r2SCAN+rVV10 run on initially bare 4H-SiC(11-20) slab + 3.7 I nm⁻², A = 1.07 nm² per surface cell (remark: from a provisional projection) finished: initial mean ICOHP of intact Si–C backbonds, surface Si later bonded to 1 added I = -8.46 eV, final-state average ICOHP of the unbroken back bonds to C of surface Si atoms having 1 added I neighbors = -7.24 eV